Within r²SCAN+rVV10, Cl4 O4 Pb1 U2 (#11) (remark: the magnetic order is undecided) is found to have a total magnetic moment per atom of 0.0 μ_B/atom. Within r²SCAN+rVV10, Ni(NH3)2Br2 (Cm) is found to have a total magnetic moment per atom of 0.0 μ_B/atom. pyrochlore Bi₂Pt₂O₇ was studied in r²SCAN+rVV10, where its total magnetic moment per atom equals 0.0 μ_B/atom. B4 La1 (#127) was studied in DFT (r2SCAN), where its total magnetic moment per atom equals 0.0 μ_B/atom. Within DFT (PBE), FeTa3S6 (P6322) is found to have a total magnetic moment per atom of 0.0 μ_B/atom. Within DFT (r2SCAN), Ba1 Cu4 S3 (#123) is found to have a total magnetic moment per atom of 0.0 μ_B/atom. Be1 C2 Y1 (#55) was studied in DFT (r2SCAN), where its total magnetic moment per atom equals 0.0 μ_B/atom. Within r²SCAN+rVV10, Fe2 S4 V1 (#7) is found to have a total magnetic moment per atom of 0.0 μ_B/atom. O6 P2 Zn1 (#98) was studied in DFT (PBE), where its total magnetic moment per atom equals 0.0 μ_B/atom. Within DFT (r2SCAN), In1 Mn2 Ni4 Sn1 (#123) is found to have a total magnetic moment per atom of 1.2 μ_B/atom. Cl6 Li3 Mo1 (#157) was studied in r²SCAN+U+rVV10 (remark: the magnetic order is undecided), where its total magnetic moment per atom equals 0.3 μ_B/atom. Within rev-vdW-DF2, KTl2SbO6 (C2/m) is found to have a total magnetic moment per atom of 0.0 μ_B/atom. Lu2 Nb1 O6 Rb1 (#12) was studied in hybrid DFT (HSE06), where its total magnetic moment per atom equals 0.0 μ_B/atom. Mg1 O10 P2 Ti2 (#14) was studied in DFT (r2SCAN), where its total magnetic moment per atom equals 0.0 μ_B/atom. O6 Pa1 Pb2 Sc1 (#146) was studied in DFT (r2SCAN), where its total magnetic moment per atom equals 0.0 μ_B/atom. Within DFT (r2SCAN), In2 Na1 Rb1 Te4 (#97) is found to have a total magnetic moment per atom of 0.0 μ_B/atom.